Q: What does r2SCAN+SOC give for Ru substituting for As in Cu3AsS4 (P-43m) (1 in 4)?
A: The DOS near E$_F$ (about ±0.4 eV) is 0.381 states/eV per atom.

Task: estimate the vdW-DF-cx result for the neutral $\mathrm{V_{Cu}}$ defect (site 3 of 4) in Pt$_2$NiCu$_5$ (Pmmm) (32-atom supercell).
Answer: DOS near E$_F$ (about ±0.4 eV) 0.959 states/eV per atom

Q: What does HISS give for the neutral $\mathrm{V_{Ge}}$ defect (site 2 of 3) in La$_2$PdCu$_3$Ge$_4$ (P-4m2) (30-atom supercell)?
A: The DOS near E$_F$ (about ±0.4 eV) is 0.338 states/eV per atom.

Task: estimate the DFT-r2SCAN result for the $\mathrm{Sn_{Al}}$ defect (site 1 of 3) in Co$_4$CuAl$_5$ (P4/mmm) (4% Sn-doped).
Answer: DOS near E$_F$ (about ±0.4 eV) 0.442 states/eV per atom

Task: estimate the DFT-PBEsol result for the $\mathrm{Ag_{Cu}}$ defect in infinite-layer SrCuO$_2$ (P4/mmm) (1 out of 8).
Answer: DOS near E$_F$ (about ±0.4 eV) 0.205 states/eV per atom

Q: What does HSE12 give for a neutral N vacancy (site 3 of 6) in TaW3Mo2N6 (P3m1) (48-atom cell)?
A: The DOS near E$_F$ (about ±0.4 eV) is 0.442 states/eV per atom.

Q: What does DFT-r2SCAN give for a neutral Al-on-Y antisite in YNi4GaAl2 (R-3m) (32-atom cell) (remark: doubtful: the average over energy may be far from the value at the Fermi level itself, and can even change the other way)?
A: The DOS near E$_F$ (about ±0.4 eV) is 0.462 states/eV per atom.

Task: estimate the DFT-HSE06 result for the $\mathrm{Sn_{In}}$ defect in La$_3$RhPt$_2$In$_3$ (P31m) (1 out of 9).
Answer: DOS near E$_F$ (about ±0.4 eV) 0.563 states/eV per atom

Q: What does DFT-PBEsol give for Te substituting for Br in Cs2TaBrI5 (I4mm) (1 in 4)?
A: The DOS near E$_F$ (about ±0.4 eV) is 0.626 states/eV per atom.

Task: estimate the DFT-HSE06 result for the $\mathrm{Al_{Co}}$ defect in Co$_2$ZrSi$_2$ (I4/mmm) (1 out of 10).
Answer: DOS near E$_F$ (about ±0.4 eV) 0.328 states/eV per atom

Q: What does r2SCAN+SOC give for the $\mathrm{S_{P}}$ defect in Ti$_4$CP$_2$N (P-3m1) (1 out of 8)?
A: The DOS near E$_F$ (about ±0.4 eV) is 0.375 states/eV per atom.

Task: estimate the DFT-HSE06 result for the neutral $\mathrm{V_{Nb}}$ defect in NbCuAl (I4mm) (27-atom supercell).
Answer: DOS near E$_F$ (about ±0.4 eV) 0.313 states/eV per atom